Computed values

HSE06 ΔSCF on r2SCAN geometries run on diamond-cubic germanium, (B_Ge–H_i) defect complex, at the measured lattice, charge 0, atom: B with 1 H at 1.31 Å and 3 Ge at 2.12 to 2.13 Å, part of the defect (remark: such values missed their lab check, which had only other elements; one k-point can split like atoms by about 0.3 eV) finished: core-level B 1s binding-energy shift (relative to B on Ge's site at charge -1) = 0.44 eV